First-principles data

Calculations on a Si atom (bonded to 4 Si at 2.34 to 2.35 Å; 2.6 Å from the defect's centre; 1.3 Å into the Si from the interface) at interstitial H (charge -1; 3.0 Å into the Si from the interface) in a stack of SiO₂ on (111)-oriented Si with HSE06 (remark: one small model of the interface) yield a ground-state IAO charge of Si of -0.10 e.